Simulation summary

Formula & Symmetry & System & Method & Remark & Result \\
\hline
LaHf2Zn9 & R-3m & neutral Zn vacancy (site 2 of 3), 36-atom cell & DFT-HSE06 & - & density of states N(E) averaged over approximately EF ± 0.4 eV 0.569 states/eV per atom \\
PtGe2 & P-1 & neutral Pt-on-Ge antisite (site 1 of 2), 36-atom cell & EV93 & - & density of states N(E) averaged over approximately EF ± 0.4 eV 0.393 states/eV per atom \\
As3 Nb4 P3 Ta2 & Cm, #8 & neutral antisite P on the As sublattice (next to 2 Nb and 4 Ta), 36-site supercell & DFT-PBEsol & - & density of states N(E) averaged over approximately EF ± 0.4 eV 0.248 states/eV per atom \\
In3 Ir1 La3 Sn2 & P-62m, #189 & - & HSE03 & - & density of states N(E) averaged over approximately EF ± 0.4 eV 0.294 states/eV per atom; Hill shear modulus 47.43 GPa; Hill Young's modulus EH 116.1 GPa; C11 118.5 GPa; C12 38.59 GPa; C13 46.55 GPa \\
L12 AuCu3 & - & substitutional Al on the Cu site, site fraction 1/24 & DFT (LDA) & doubtful & density of states N(E) averaged over approximately EF ± 0.4 eV 0.279 states/eV per atom \\
In1 Ir1 O4 & P2/c, #13 & - & optB86b-vdW & - & density of states N(E) averaged over approximately EF ± 0.4 eV 0.720 states/eV per atom \\
Sr4Zn & I4/mmm & - & DFT-HSE06 & - & density of states N(E) averaged over approximately EF ± 0.4 eV 0.908 states/eV per atom; Hill shear modulus 9.10 GPa; Hill Young's modulus EH 22.65 GPa; C11 30.47 GPa; C12 4.13 GPa; C13 9.62 GPa \\
CaAu & Cmcm & neutral Au vacancy, 24-atom cell & DFT-r2SCAN & - & density of states N(E) averaged over approximately EF ± 0.4 eV 0.523 states/eV per atom \\
CrB-type ZrAl & Cmcm, #63 & substitutional Hf on the Zr site, site fraction 1/12 & DFT-HSE06 & - & density of states N(E) averaged over approximately EF ± 0.4 eV 0.522 states/eV per atom \\
YSc2Pd4In & R-3m & La substituting for Y, 1 in 4 & HISS & - & density of states N(E) averaged over approximately EF ± 0.4 eV 0.442 states/eV per atom \\
Al3 Co1 Sc3 Sn2 & P31m, #157 & substitutional In on the Al site, site fraction 1/9 & DFT-HSE06 & - & density of states N(E) averaged over approximately EF ± 0.4 eV 0.299 states/eV per atom \\
Co1 In5 & I4/mcm, #140 & - & DFT-r2SCAN & - & density of states N(E) averaged over approximately EF ± 0.4 eV 0.456 states/eV per atom \\
ZrGe & Cmcm & neutral Zr vacancy, 24-atom cell & DFT-HSE06 & - & density of states N(E) averaged over approximately EF ± 0.4 eV 0.324 states/eV per atom \\
Mo8 V1 & I4/mmm, #139 & neutral antisite vanadium on the Mo sublattice (next to 8 Mo), 27-site supercell & DFT-PBEsol & - & density of states N(E) averaged over approximately EF ± 0.4 eV 0.620 states/eV per atom \\
MoSiC2 & P-4m2 & - & DFT-PBEsol & - & density of states N(E) averaged over approximately EF ± 0.4 eV 0.635 states/eV per atom \\
Au1 Ca1 Ge1 Zn2 & I4mm, #107 & neutral antisite Ge on the Au sublattice, 25-site supercell & HISS & - & density of states N(E) averaged over approximately EF ± 0.4 eV 0.246 states/eV per atom \\
Pd6AlSn2 & P-62m & - & MS-B86bl & - & density of states N(E) averaged over approximately EF ± 0.4 eV 0.324 states/eV per atom \\
Hf1 N1 Ti2 & Cmmm, #65 & substitutional Cr on the Ti site, site fraction 1/18 & WC & - & density of states N(E) averaged over approximately EF ± 0.4 eV 0.570 states/eV per atom \\
Co1 Gd1 Si3 & I4mm, #107 & substitutional Bi on the Si site (5-fold site), site fraction 1/15 & DFT-HSE06 & - & density of states N(E) averaged over approximately EF ± 0.4 eV 0.266 states/eV per atom; spin polarization ratio near the Fermi energy 5.12 %; net spin magnetic moment per cell 34.92 μB; maximum atom-resolved spin moment 7.079 μB \\
Ti2TaRuAl4 & Pmm2 & Mo substituting for Ta, 1 in 4 & DFT-PBEsol & - & density of states N(E) averaged over approximately EF ± 0.4 eV 0.676 states/eV per atom \\
B1 Pt1 Rh2 Y1 & P2/m, #10 & substitutional La on the Y site, site fraction 1/6 & HISS & - & density of states N(E) averaged over approximately EF ± 0.4 eV 0.059 states/eV per atom \\
δ-chromium & - & substitutional Ta (14-fold site), site fraction 1/32 & SOGGA & - & density of states N(E) averaged over approximately EF ± 0.4 eV 0.828 states/eV per atom \\
Ag4 Au5 Cu6 & R3, #146 & - & r2SCAN-L & - & density of states N(E) averaged over approximately EF ± 0.4 eV 0.301 states/eV per atom \\
As3 La2 Pd4 Te1 & P-4m2, #115 & - & DFT-PBEsol & - & density of states N(E) averaged over approximately EF ± 0.4 eV 0.465 states/eV per atom \\
Ge2 Sn1 Sr2 & P4/mbm, #127 & neutral antisite Sn on the Ge sublattice, 30-site supercell & HISS & - & density of states N(E) averaged over approximately EF ± 0.4 eV 0.343 states/eV per atom \\
Al1 As1 In3 Sb3 & P3m1, #156 & neutral antisite As on the Sb sublattice (site 1 of 3), 32-site supercell & HISS & - & density of states N(E) averaged over approximately EF ± 0.4 eV 0.026 states/eV per atom \\
Hf1 N2 Nb2 W1 & P4mm, #99 & neutral Nb vacancy (site 1 of 2), 24-site supercell & DFT-PBEsol & - & density of states N(E) averaged over approximately EF ± 0.4 eV 0.602 states/eV per atom \\
C2 Ti1 Zr2 & C2/m, #12 & - & DFT-PBEsol & - & density of states N(E) averaged over approximately EF ± 0.4 eV 0.511 states/eV per atom \\
Ni3 Ti5 & P4/mmm, #123 & - & DFT-HSE06 & - & density of states N(E) averaged over approximately EF ± 0.4 eV 0.638 states/eV per atom \\
S2 Se5 Te1 Zr4 & P3m1, #156 & - & HSE06+D3(BJ) & - & density of states N(E) averaged over approximately EF ± 0.4 eV 0.156 states/eV per atom \\
Al9 Cu1 Mo1 W1 & P312, #149 & neutral antisite Cu on the Al sublattice (site 1 of 4), 36-site supercell & DFT-PBEsol & - & density of states N(E) averaged over approximately EF ± 0.4 eV 0.502 states/eV per atom \\
Mo1 N3 Ta2 & P-62m, #189 & neutral antisite Ta on the Mo sublattice, 36-site supercell & HISS & doubtful: the cells may differ in a second way, such as a distortion that only some of them made, so their differences needn't come from the stated change & density of states N(E) averaged over approximately EF ± 0.4 eV 0.188 states/eV per atom \\